Task: estimate the r²SCAN result for the gallium selenide Ga6Se7 (space group P2_1/m, monoclinic).
Answer: formation energy -0.51 eV atom⁻¹

Task: estimate the r²SCAN result for Sc2Mg2Rh (space group I4/mmm).
Answer: formation energy -0.45 eV atom⁻¹

Task: estimate the r²SCAN result for SrMgAl (space group Imma).
Answer: formation energy -0.17 eV atom⁻¹

Task: estimate the r2SCANh result for S4 Si1 Sr2 (space group P2_1/m, monoclinic).
Answer: formation energy -1.85 eV atom⁻¹

Q: What does r²SCAN give for Sr2MnRuO6 (space group I4/m)?
A: The formation energy is -2.33 eV atom⁻¹.

Q: What does r²SCAN give for Li2In5 (space group C2/m)?
A: The formation energy is -0.21 eV atom⁻¹.

Experiment gives MnBi (P63/mmc) a formation enthalpy of -20.1 kJ/mol (NiAs type, 298 K).
Q: What does r²SCAN give for low-temperature phase manganese bismuth?
A: The formation energy is -0.04 eV atom⁻¹.

Q: What does r²SCAN give for RuIr2 intermetallic (space group P-3m1, trigonal)?
A: The formation energy is -0.02 eV atom⁻¹.

Task: estimate the r²SCAN result for ordered RhSn0.5Si0.5 (space group Pmmn, orthorhombic).
Answer: formation energy -0.70 eV atom⁻¹

Task: estimate the HSE06 result for Cu2 S2 Se1 Si1 (space group Imm2, orthorhombic).
Answer: formation energy -0.53 eV atom⁻¹

Task: estimate the HSE06 result for Ga3AlSb4 (space group P-43m).
Answer: formation energy -0.26 eV atom⁻¹

Q: What does r2SCAN+rVV10 give for Bi3Te2Se2 (space group R-3m)?
A: The formation energy is -0.28 eV atom⁻¹.

Task: estimate the HSE06 result for the lanthanum gallium selenide LaGaSe2 (space group R-3m, rhombohedral).
Answer: formation energy -1.45 eV atom⁻¹

Q: What does r2SCAN+rVV10 give for the calcium beryllium nitride CaBe2N2 (space group I4/mcm, tetragonal)?
A: The formation energy is -1.32 eV atom⁻¹.

Task: estimate the r2SCAN+rVV10 result for Br6 Cl1 Nb3 S1 (space group P3m1, trigonal).
Answer: formation energy -1.25 eV atom⁻¹

Task: estimate the r2SCANh result for F1 O7 Ta3 (space group Cmmm, orthorhombic).
Answer: formation energy -3.18 eV atom⁻¹